Simulation summary

| compound | space group | case | experiment | functional | remark | result |
|---|---|---|---|---|---|---|
| SiO₂ | I4̄ | (110) surface, 12.5 Å film | SiO2 (amorphous): mean surface energy 0.27 J/m² (surface enthalpy) | GGA-PBEsol | doubtful: it includes the strain energy of another functional's geometry | surface energy γ 1.69 J m⁻² |
| AsSb₃STe₂Se₃ | Cm | - | - | GGA-PBEsol | - | lattice constant a 14.39 angstrom; cell parameter along the b axis 3.971 angstrom; c 9.637 angstrom |
| zinc-blende BP | F-43m | (110) surface, 9.6 Å film | - | SevenNet-0 (machine-learned potential) | - | surface energy γ 1.27 J m⁻² |
| WMo₂C₃ | P6̄m2 | - | - | GGA-PBEsol | - | density of states within about 0.4 eV of the Fermi energy 0.200 states/eV per atom |
| GdSb | Fm3̄m | neutral vacancy on the Sb sublattice (VSb), 32-atom cell | - | r²SCAN | doubtful | density of states within about 0.4 eV of the Fermi energy 0.216 states/eV per atom; degree of spin polarisation around EF 25.61 %; net spin magnetisation per cell 114.3 Bohr magnetons |
| In₂GaAlN₄ | I4̄ | Zn on the Ga site (ZnGa), 1 in 4 | - | GGA-PBEsol | - | calculated HOMO-LUMO energy gap ΔEHL 0.000 eV |
| La4N3H2F | P2/m | - | - | PET-MAD-S 1.6 (machine-learned potential) | - | formation enthalpy -1.73 eV per atom |
| GeSiO4 | Pmn21 | (100) surface, 5.6 Å film | - | PET-OMAD-S (machine-learned potential) | - | surface energy γ 1.19 J m⁻² |